Computed values

monoclinic Br$_6$IrRh [C2, monoclinic]
functional: r²SCAN+rVV10
average net Bader charge per Rh atom: 0.70 e
average net Bader charge per Ir atom: 0.69 e
average net Bader charge per Br atom: -0.23 e

rhombohedral Ac$_3$Na$_4$S$_8$Sb [R-3m, rhombohedral]
functional: r²SCAN+rVV10
energy above the convex hull: 40 meV per atom
cohesive energy: 4.47 eV atom⁻¹
crystallographic density D$_x$: 4.62 g/cc
formation energy per atom including spin-orbit coupling: -1.751 eV atom⁻¹

monoclinic C$_6$H$_6$N$_{10}$O$_{10}$ [P2$_1$/c, monoclinic]
functional: r²SCAN+rVV10
electron DOS effective mass: 12 m_0
effective density of states at the conduction band edge at 300 K: 1e+21 cm⁻³
energy difference between the first and second conduction bands: 0.00 eV
effective hole mass: 13 m_0
effective hole mass for density of states calculations: 12 m_0
effective DOS N$_v$ (T = 300 K): 1e+21 cm⁻³

cubic CoGeNiTi [F-43m, cubic]
functional: r2SCAN meta-GGA
ΔE$_f$: -0.4 eV atom⁻¹

orthorhombic AlGa$_2$Sc$_8$ [Immm, orthorhombic]
functional: r2SCAN meta-GGA
PDOS(E$_F$) of scandium 3d orbitals per eV per atom of Sc: 0.67
PDOS(E$_F$) of gallium 4s orbitals per eV per atom of Ga: 0.012
PDOS(E$_F$) of gallium 4p orbitals per eV per atom of Ga: 0.15
PDOS(E$_F$) of aluminum 3p orbitals per eV per atom of Al: 0.17

high quartz (O$_2$Si)
functional: r2SCAN meta-GGA
average net Bader charge per Si atom: 3.37 e
average net Bader charge per O atom: -1.69 e

orthorhombic BiRh [Pnma, orthorhombic]
functional: r2SCAN meta-GGA
average imaginary part of the interband relative permittivity (800–2500 nm): 35

DyRu₂Zn₂₀ [Fd3̄m]
functional: r2SCAN meta-GGA
average volume of dysprosium atoms by Bader partitioning: 16.6 Å³
average volume of ruthenium atoms by Bader partitioning: 17.1 Å³
average volume of zinc atoms by Bader partitioning: 14.8 Å³

V6CoRu [Pm-3]
functional: r2SCAN meta-GGA
NN V–V separation: 2.31 Å
shortest V–Co distance: 2.61 Å
shortest V–Ru distance: 2.63 Å

monoclinic CuIrLa$_2$ [P2$_1$/m, monoclinic]
functional: r2SCAN meta-GGA
CIE 1976 lightness: 75
CIE a*: 0.00
CIE 1976 b* coordinate: -1
chroma in the CIE L*a*b* colour space: 1

CaMn4O8 [R-3m]
functional: r²SCAN+U
volume dependence of the magnetic moment, ∂ln m/∂ln V: 0.37
bulk modulus of elasticity: 87.5 GPa

Nb2V4Mo3 [C2/m]
functional: r2SCAN meta-GGA
average net Bader charge per Nb atom: 0.25 e
average net Bader charge per V atom: 0.45 e
average net Bader charge per Mo atom: -0.76 e

orthorhombic AlAuCaMg [Amm2, orthorhombic]
functional: r2SCAN meta-GGA
Im ε$_{inter}$ at ħω = 3 eV: 12
Im ε$_{inter}$ at ħω = 5 eV: 3.8

orthorhombic Ga$_4$Mg$_2$Ni$_3$ [Fmmm, orthorhombic]
functional: r2SCAN meta-GGA
volume per atom: 15 A^3/atom

tetragonal FeSc$_2$Zn [P4/mmm, tetragonal]
functional: r²SCAN + spin-orbit coupling
magnetic anisotropy energy density: -0.77 MJ/m³
magnetic anisotropy energy (MAE): -0.34 meV per magnetic atom
spin-only saturation magnetization μ₀M_s: 0.21 T

Ag2Zn3Al2 [C2/m]
functional: r2SCAN meta-GGA
reflectance at 450 nm: 75 %
reflectance at 550 nm: 80 %
reflectance at 633 nm: 81 %
reflectance at 650 nm: 81 %

tetragonal Ag$_2$CsF$_7$Hg$_2$ [I4/mmm, tetragonal]
functional: r2SCAN meta-GGA
principal EFG component V$_{zz}$ at the Cs site: -3.29 ×10²¹ V/m²
η$_Q$(Cs): 0.00
magnitude of C$_Q$(Cs): 0.273 MHz
maximum cesium nuclear quadrupole resonance (NQR) frequency: 0.059 MHz
principal EFG component V$_{zz}$ at the Ag site: 2.85 ×10²¹ V/m²
η$_Q$(Ag): 0.00

monoclinic Ga$_4$O$_8$Sn [C2/m, monoclinic]
functional: HSE06 hybrid DFT
theoretical bandgap energy: 4.0 eV

orthorhombic FeMnTi [Imma, orthorhombic]
functional: r2SCAN meta-GGA
volume per atom: 13 A^3/atom

CrMnAs2 [P-3m1]
functional: r2SCAN meta-GGA
occupation n_4p per As atom: 3.9
occupied As 4p band centre relative to E$_F$: -3.48 eV

cubic Al$_7$Hf [Fm-3m, cubic]
functional: r2SCAN meta-GGA
second-order elastic constant C$_{11}$: 140 GPa
second-order elastic constant C$_{12}$: 80.2 GPa
second-order elastic constant C$_{44}$: 42.4 GPa

orthorhombic B$_6$Mg$_3$Rh$_8$ [Fmmm, orthorhombic]
functional: r2SCAN meta-GGA
remark: metallic, and in good metals electrons carry most of the heat
bulk-to-shear modulus ratio: 2.14
v$_l$: 6.28 km/s
v$_t$: 3.37 km/s
average sound velocity: 3.76 km/s
Debye temp.: 481 K
κ$_{min}$: 1.3 W/mK

rhombohedral ordered Na$_{0.5}$Li$_{0.5}$PdF$_3$ [R3, rhombohedral]
functional: r2SCAN meta-GGA
occupation n_4d per Pd atom: 8.3
palladium 4d band centre (filled states only, valence band top at zero): -1.65 eV
occupation n_2p per F atom: 5.7
fluorine 2p band centre (filled states only, valence band top at zero): -3.88 eV

tetragonal KLi$_2$O$_4$V [I-42m, tetragonal]
functional: r2SCAN meta-GGA
effective mass of holes in the a–b plane: 3.9 m_0
hole effective mass along c: 6.4 m_0

rhombohedral Ag$_2$Be$_2$F$_7$K [R32, rhombohedral]
functional: r2SCAN meta-GGA
electron DOS effective mass: 0.95 m_0
effective density of states at the conduction band edge at 300 K: 2.3e+19 cm⁻³
energy difference between the first and second conduction bands: 4.33 eV
effective hole mass: 31 m_0
effective hole mass for density of states calculations: 31 m_0
effective DOS N$_v$ (T = 300 K): 4.4e+21 cm⁻³

monoclinic C$_7$H$_7$BrO [P2$_1$, monoclinic]
functional: r²SCAN+rVV10
occupation n_4p per Br atom: 5.0
bromine 4p band centre (filled states only, valence band top at zero): -2.30 eV

hexagonal LaPRh [P6$_3$/mmc, hexagonal]
functional: r2SCAN meta-GGA
modulus of elasticity in shear: 36.2 GPa
modulus of elasticity: 98.8 GPa
Poisson's ratio: 0.36
crystallographic density D$_x$: 7.31 g/cc
bulk modulus of elasticity: 117 GPa
universal anisotropy: 0.35

Ca2PdInO6 [P21/c]
functional: r2SCAN meta-GGA
net magnetic moment μ: 0.1 Bohr magnetons per atom

rhombohedral O$_8$V$_3$Zn$_2$ [R-3m, rhombohedral]
functional: r²SCAN+U
second-order elastic constant C$_{11}$: 317 GPa
second-order elastic constant C$_{12}$: 117 GPa
second-order elastic constant C$_{13}$: 104 GPa
second-order elastic constant C$_{33}$: 207 GPa
second-order elastic constant C$_{44}$: 30.6 GPa
second-order elastic constant C$_{14}$: 19.2 GPa

C32H24N2O2 [P-1]
functional: r²SCAN+rVV10
principal EFG component V$_{zz}$ at the O site: 17.3 ×10²¹ V/m²
η$_Q$(O): 0.59
magnitude of C$_Q$(O): 10.7 MHz
maximum oxygen nuclear quadrupole resonance (NQR) frequency: 3.03 MHz
principal EFG component V$_{zz}$ at the N site: -9.86 ×10²¹ V/m²
η$_Q$(N): 0.26

hexagonal Cl$_7$Cu$_7$P$_{12}$S$_9$ [P6$_3$mc, hexagonal]
functional: r2SCAN meta-GGA
average volume of copper atoms by Bader partitioning: 14.1 Å³
average volume of phosphorus atoms by Bader partitioning: 17.2 Å³
average volume of sulfur atoms by Bader partitioning: 27.3 Å³
average volume of chlorine atoms by Bader partitioning: 27.9 Å³

monoclinic CoK$_2$O$_6$Pt$_2$ [C2/m, monoclinic]
functional: r²SCAN+U
shortest Pt–O distance: 2.04 Å
shortest Co–O distance: 2.11 Å
shortest K–O distance: 2.68 Å